3R-TaSe2
functional: r²SCAN+rVV10
density of states within about 0.2 eV of the Fermi level: 0.768 states/eV per atom
mean Fermi velocity: 2.725 10⁵ m/s

SnHfSc (No. 129)
functional: r²SCAN+rVV10
density of states within about 0.2 eV of the Fermi level: 0.564 states/eV per atom

Pd3Te2 (No. 155)
functional: MS-B86bl
density of states within about 0.2 eV of the Fermi level: 0.318 states/eV per atom

PtNdMgGe2 (No. 119)
functional: PBEsol
density of states within about 0.2 eV of the Fermi level: 1.337 states/eV per atom
spin polarisation near the Fermi level: 78.86 %
largest spin moment on one atom: 3.252 μB

Pd6Ge2Si (No. 189)
functional: r2SCAN
density of states within about 0.2 eV of the Fermi level: 0.215 states/eV per atom

SrZnGa4 (P6/mmm)
functional: rMS-RPBEl
density of states within about 0.2 eV of the Fermi level: 0.394 states/eV per atom

AgCoTi (No. 107)
functional: r2SCAN
density of states within about 0.2 eV of the Fermi level: 0.529 states/eV per atom
mean Fermi velocity: 2.587 10⁵ m/s

Ni5Cr (No. 65)
functional: LDA
density of states within about 0.2 eV of the Fermi level: 1.579 states/eV per atom
spin polarisation near the Fermi level: 24.86 %
largest spin moment on one atom: 1.247 μB